First-principles data

- monoclinic HfO2 (P21/c), Ca on Hf's site next to S on O's site, charge +1, spin 1/2, on the O site with 3 Hf at a mean 2.08 Å, about C1 symmetry, nucleus: S with 1 O at 1.64 Å, 2 Hf at 2.50 to 2.60 Å and 1 Ca at 2.68 Å, part of the defect and with the most spin: DD-PBE0 on HSE06 geometries (remark: this charge is never the stable one; the isotropic part lacks core polarization) isotropic ³³S hyperfine coupling a 174 MHz, axial ³³S hyperfine coupling b (A∥ = a + 2b) 51.8 MHz
- low quartz (SiO<sub>2</sub>), sulfur-gallium pair (S<sub>O</sub>–Ga<sub>Si</sub>), charge 0, spin 1/2, about C1 symmetry, nucleus: S with 1 Si at 2.12 Å and 1 Ga at 2.34 Å, part of the defect and with the most spin: HSE06 (remark: the isotropic part lacks core polarization) isotropic ³³S hyperfine coupling a 20.0 MHz, axial ³³S hyperfine coupling b (A∥ = a + 2b) 82.9 MHz
- monoclinic Ga<sub>2</sub>O<sub>3</sub>, sulfur-iron pair (S<sub>O</sub>–Fe<sub>Ga</sub>), charge 0, spin 5/2, on the O site with 3 Ga at a mean 1.91 Å and the Ga site with 6 O at a mean 2.00 Å, about C1 symmetry, nucleus: S with 2 Ga at 2.18 to 2.28 Å and 1 Fe at 2.31 Å, part of the defect, 2.31 Å from the atom with the most spin: DD-PBE0 on HSE06 geometries (remark: the isotropic part lacks core polarization) isotropic ³³S hyperfine coupling a 6.74 MHz, axial ³³S hyperfine coupling b (A∥ = a + 2b) 2.54 MHz
- cubic diamond (C), sulfur-sulfur pair (S<sub>C</sub>–S<sub>C</sub>), charge -1, spin 1/2, about Cs symmetry, nucleus: S with 5 C at 1.79 to 1.92 Å and 1 S at 2.35 Å, part of the defect, 2.35 Å from the atom with the most spin: DD-PBE0 on HSE06 geometries (remark: the isotropic part lacks core polarization) isotropic ³³S hyperfine coupling a 97.5 MHz, axial ³³S hyperfine coupling b (A∥ = a + 2b) 3.13 MHz